Task: estimate the r²SCAN result for an O atom (bonded to 1 In and 3 Zn; 3.04 Å from the defect) at interstitial H (charge +1; as a hydroxyl; nearest metals Ga at 2.4 Å, Zn at 2.4 Å, Zn at 2.6 Å, Zn at 2.9 Å and Zn at 3.2 Å) in amorphous InGaZnO4 generated with a cooling rate of 270 K/ps (remark: not checked against measurements; a learned potential made the glass; without the cell's charged background, about 0.2 eV higher per unit of positive charge; with the core hole its sign may differ).
Answer: O 1s binding energy shift in the initial-state approximation, relative to the O mean in the pristine film 0.11 eV and initial-state contribution to the O 1s binding energy shift, referenced to the same atom with no defect present 0.03 eV